Calculated properties

According to r2SCAN-D4//ωB97X-D3(BJ), the gas-phase ion-pair formation e⁻ + CoCl2(SMe2) → CoCl2⁻ + Me2S⁺ + e⁻ (remark: not checked against measurements) has a thermodynamic threshold energy at 0 K of 6.94 eV.
According to r2SCAN+rVV10, the etch step (*Ge)2(*GeH)SiH + HF(g) → (*Ge)(*GeH)SiHF + *GeH (HF breaking the Si-Ge back bond) on (100) surface of Si$_{0.5}$Ge$_{0.5}$ in the 2×1 reconstruction with one H at each end of every dimer (at the silicon atom that originally has one 1.49 Å Si-H bond and 2.38, 2.39 and 2.45 Å Si-Ge bonds, losing the 2.39 Å bond, 1.22 nm² per cell) (remark: its k-points omit Γ, so the gap may be too wide; one random arrangement of the alloy) has a vacuum-aligned HOMO level of the starting slab of -5.06 eV and an energy of the lowest unoccupied state of the initial slab, referenced to vacuum of -3.38 eV.
At the DFT (r2SCAN) level, an ordered alloy with Ga on 1 of 8 Al sites in AlN (P63mc) (wurtzite structure, neutral Al7GaN8 cell of symmetry P3m1, in shear on (10-10) along [-12-10], other stresses relaxed) shows a volumetric strain at a shear strain of 21% of -1.9 %, a volumetric strain at a shear strain of 24.5% of -2.8 %, a volumetric strain at a shear strain of 26.2% of -3.4 % and a volumetric strain at a shear strain of 28% of -4.2 %.
At the DFT (r2SCAN) level, As-substituted SnO$_{2}$ (P42/mnm, Sn-site dopant fraction x = 4.17%, N_As = 1.1×10²¹ cm⁻³) (periodic neutral impurities, r2SCAN lattice of the undoped host) (remark: the same calculation in HSE06 missed its lab check) shows a change in optical m* on switching on spin-orbit coupling for the pristine host in the rigid-band approximation (RBA) at the same n-type carrier density of 0.0 %.
According to r2SCAN+rVV10//rev-vdW-DF2, C–F bond scission of adsorbed CF to C* and F* on Ru(0001) (remark: not checked against measurements) has a reaction energy with each species adsorbed separately of -0.53 eV.
At the transition-state theory on HSE06-D3(BJ)//r2SCAN+rVV10 with a ωB97M-V cluster correction level, the reaction H* + H* → H2(g) (recombinative desorption) at the two atoms of one dimer (Si-H and Si-H) on H-covered Si(001)-2×1, with one C atom in the nearest like top site that isn't bonded to the site (periodic surface cell, 2.36 nm²) (remark: r2SCAN+rVV10 missed its lab check on barriers) shows a common logarithm of the reaction rate constant over the barrier (s⁻¹) at T = 400 °C of -7.3, a common logarithm of the reaction rate constant over the barrier (s⁻¹) at T = 600 °C of -2.5, a common logarithm of the reaction rate constant over the barrier (s⁻¹) at T = 800 °C of 0.5 and a common logarithm of the reaction rate constant over the barrier (s⁻¹) at T = 1000 °C of 2.5.
According to HSE06 on r2SCAN geometries, an O atom (neighbours Zn at 1.98 Å (which has 4 O), Zn at 2.00 Å (4 O), In at 2.17 Å (6 O), In at 2.22 Å (5 O); 2.65 Å from the defect) at interstitial H (charge -1; as H on metal; nearest metals In at 1.8 Å, Ga at 2.2 Å, Ga at 2.7 Å, Zn at 3.1 Å and In at 3.1 Å) in a-InGaZnO (In:Ga:Zn = 1:2:1) (remark: such values missed their lab check; a learned potential made the glass; usually not the lowest form at this charge) has a ¹⁷O quadrupole coupling C_Q (eQV_zz/h) of 2.81 MHz and a η$_{Q}$ of 0.34.
According to r2SCAN+rVV10 + transition-state theory with a kT/h prefactor, a Si dangling bond (backed by three Si, a centre of the Pb family) near the interface of Si(001)/Si$_{4}$O$_{5}$N$_{2}$ interface (0.9 Å into the Si from interface 1, total charge 0, reaction: Si• + H2 → Si-H + H) (remark: one path at one site in one model; the released atom ends up bonded, not free; the same calculation in HSE06 missed its lab check) has a log10 of the ZPE-corrected reverse rate constant in s⁻¹ at 125 °C of 10.5 and a log10 of the ZPE-corrected reverse rate constant in s⁻¹ at 400 °C of 11.7.
At the DFT (r2SCAN) level, interstitial H near the interface of HfO2/SiO2 on Si(001) (0.2 Å into the amorphous SiO2 from interface 1, the upper (001) face of Si against SiO2, bonded to 2 Si at charge +1, bonded to 1 Si at charge -1) (remark: one site in one model; its depth differs with its charge; the same calculation in HSE06 missed its lab check) shows a +1/-1 trap level above the silicon valence band edge of 0.46 eV.
At the HSE06 on r2SCAN geometries level, an O atom (bonded to 4 In; 2.81 Å from the defect) at interstitial H (charge +1; as a hydroxyl; nearest metals In at 2.4 Å, In at 2.4 Å, In at 2.8 Å, In at 2.9 Å and In at 3.3 Å) in In$_{2}$O$_{3}$ in the amorphous state (remark: such values missed their lab check; a learned potential made the glass) shows a ¹⁷O quadrupole coupling C_Q (eQV_zz/h) of 2.50 MHz.
According to DD-PBE0 on HSE06 geometries, the (C$_\text{Si}$ + v$_\text{Si}$) complex in diamond cubic Si (charge -1, spin 1/2, about Cs symmetry, nucleus: Si with 3 Si at 2.37 to 2.49 Å, 3.66 Å from the atom with the most spin, mean of 2 alike) (remark: the isotropic part lacks core polarization) has a ²⁹Si isotropic hf coupling (A$_{xx}$ + A$_{yy}$ + A$_{zz}$)/3 of -30.5 MHz and a ²⁹Si dipolar hyperfine coupling T (A∥ = a$_{iso}$ + 2T) of -1.94 MHz.
According to HSE06 (partly with r2SCAN force constants) + T-matrix and Boltzmann transport, the oxygen monovacancy (V_O) in β-Ga$_{2}$O$_{3}$ (3-fold O site (2 tetrahedral Ga neighbors), q = 0, defect density 1e20 cm^-3, isotropic average) (remark: the same calculation in r2SCAN missed its lab check; a lower structure may have been missed; this charge state may not be the stable one) has a κ$_{L}$ (300 K, boundary MFP 20 nm) of 5.20 W/m·K, a κ$_{L}$ (300 K, boundary MFP 100 nm) of 8.17 W/m·K and a κ$_{L}$ (300 K, boundary MFP 1000 nm) of 12.2 W/m·K.
At the PBE0-D3(BJ) level, the gas-phase reaction PH2(iPr) → PH2 + iPr shows a bond dissociation energy at 298 K (as an enthalpy) of 270.3 kJ/mol and a ΔS$_{rxn}$ at 298 K and 1 bar of 176 J/(mol K).
According to transition-state theory with Eckart tunneling on r2SCAN-D4//ωB97X-D3(BJ), the homogeneous gas reaction in which TiCl$_{4}$ and SiH$_{2}$Cl$_{2}$ swap ligands to yield TiHCl$_{3}$ and SiHCl$_{3}$ (remark: not checked against measurements; part of the path wasn't followed, so the barrier may be higher) has a decadic logarithm of the reaction rate constant in cm³ per molecule per second at 100 °C in the high-pressure limit of -29.5, a decadic logarithm of the reaction rate constant in cm³ per molecule per second at 200 °C in the high-pressure limit of -26.4, a decadic logarithm of the reaction rate constant in cm³ per molecule per second at 300 °C in the high-pressure limit of -24.3 and a decadic logarithm of the reaction rate constant in cm³ per molecule per second at 400 °C in the high-pressure limit of -22.8.
According to r2SCAN ΔSCF on HSE06 geometries, a Si atom (bonded to 1 H at 1.48 Å and 4 O at 1.69 to 1.81 Å; bonded to the added H; 2.6 Å into the amorphous SiO2 from the interface) at interstitial H (charge -1; 3.8 Å into the amorphous SiO2 from the interface) in a stack of structural model 2 of SiO$_{2}$ on (001)-oriented Si (remark: atoms' shifts narrowly missed their lab check; one small model of the interface; the frozen core made Si's shifts 12% too large in test molecules; includes this model's interface dipole) has a Si 2p XPS chemical shift from the mean binding energy inside the defect-free silicon of 2.41 eV.
According to HISS, V_O + S near the interface of a-HfO$_{2}$ on a-InGa$_{3}$Zn$_{2}$O$_{8}$ (d$_{int}$ = 0.7 Å (in a-InGa$_{3}$Zn$_{2}$O$_{8}$, from interface #1)) (remark: one site in one model; the glass itself may hold the carrier; includes a wider rearrangement of the stack; the same calculation in HSE06 missed its lab check) has a thermodynamic transition level ε(+4/0) relative to the valence band maximum of amorphous InGa$_{3}$Zn$_{2}$O$_{8}$ of 2.89 eV.